Compound, System, Method, Remark, Segregation energy from a substitutional site in bulk RuAl (negative if bound) [eV]
S substituting for Al at the Σ5 (310)[001] symmetric tilt grain boundary in RuAl with the CsCl structure, "one Al atom replaced by solute per 0.84 nm² of GB, 2.6 Å from the boundary plane", r2SCAN meta-GGA, not checked against measurements, 0.28